Calculations on SnK2Cl6 in R-3 with r2SCAN+rVV10 yield a magnetic moment per atom of 0.0 μB/atom.
Calculations on NbRbB2O6 in Pmn21 with DFT-r2SCAN yield a magnetic moment per atom of 0.0 μB/atom.
Calculations on PbLiOBr in P4/nmm with HSE06+D3 yield a magnetic moment per atom of 0.0 μB/atom.
With DFT-PBE, we obtain for Zr3Al in Pm-3m a magnetic moment per atom of 0.0 μB/atom.
With DFT-r2SCAN, we obtain for TiCu2Si2 in I4/mmm a magnetic moment per atom of 0.0 μB/atom.
With DFT-r2SCAN, we obtain for Pd4As3Te2 in R3m a magnetic moment per atom of 0.0 μB/atom.
With DFT-r2SCAN, we obtain for AlNaK4S4 in I222 a magnetic moment per atom of 0.0 μB/atom.
Calculations on AlSrNaTeO6 in I-4 with DFT-r2SCAN yield a magnetic moment per atom of 0.0 μB/atom.
Calculations on Ru2ThSiP in P4/mmm with DFT-r2SCAN yield a magnetic moment per atom of 0.0 μB/atom.
Calculations on PtNiO4 in P2/m with r2SCAN+rVV10 yield a magnetic moment per atom of 0.0 μB/atom.
Calculations on TiBaRa2O5 in Fmmm with DFT-r2SCAN yield a magnetic moment per atom of 0.0 μB/atom.
With r2SCAN+rVV10, we obtain for CuCaAs in P63/mmc a magnetic moment per atom of 0.0 μB/atom.
Calculations on HfMoB4 in Immm with DFT-r2SCAN yield a magnetic moment per atom of 0.0 μB/atom.
With DFT-r2SCAN, we obtain for VCo2Si in F-43m (remark: the magnetic order is undecided) a magnetic moment per atom of 0.4 μB/atom.
Calculations on TiBH in R-3m with DFT-r2SCAN yield a magnetic moment per atom of 0.0 μB/atom.
Calculations on NaCaPtSn in F-43m with DFT-r2SCAN yield a magnetic moment per atom of 0.0 μB/atom.
Calculations on NpGe3 in Pm-3m with DFT-r2SCAN yield a magnetic moment per atom of 0.0 μB/atom.
With DFT-r2SCAN, we obtain for CaPtBe in P63/mmc a magnetic moment per atom of 0.0 μB/atom.
With DFT-r2SCAN, we obtain for AlCa3N3 in Pnma a magnetic moment per atom of 0.0 μB/atom.
Calculations on MgCaS2 in R-3m with DFT-r2SCAN yield a magnetic moment per atom of 0.0 μB/atom.
With DFT-r2SCAN, we obtain for Pt3Sb in I4/mmm a magnetic moment per atom of 0.0 μB/atom.
Calculations on AmFeC2 in Amm2 with DFT-r2SCAN yield a magnetic moment per atom of 1.2 μB/atom.
With DFT-r2SCAN, we obtain for Ti5Si3 in P63/mcm a magnetic moment per atom of 0.0 μB/atom.
With r2SCAN+rVV10, we obtain for TiMg4Pb3O12 in R3 a magnetic moment per atom of 0.0 μB/atom.
With DFT-r2SCAN, we obtain for Ni2CeB2C in I4/mmm a magnetic moment per atom of 0.1 μB/atom.
With DFT-r2SCAN, we obtain for Cu2SiSe3 in P-1 a magnetic moment per atom of 0.0 μB/atom.
With r2SCAN+rVV10, we obtain for PaAgTe3 in Cmcm a magnetic moment per atom of 0.0 μB/atom.
Calculations on Al2Tc2GeSi in P4mm with DFT-r2SCAN yield a magnetic moment per atom of 0.0 μB/atom.
Calculations on Au3PdSm in Cm with DFT-r2SCAN (remark: 4f moments left out) yield a magnetic moment per atom of 0.0 μB/atom.
With DFT-r2SCAN, we obtain for KSiBO4 in P31c a magnetic moment per atom of 0.0 μB/atom.
Calculations on GeS in P-3m1 with r2SCAN+D4 yield a magnetic moment per atom of 0.0 μB/atom.
With r2SCAN+rVV10, we obtain for Mg2CaS3 in P-3m1 a magnetic moment per atom of 0.0 μB/atom.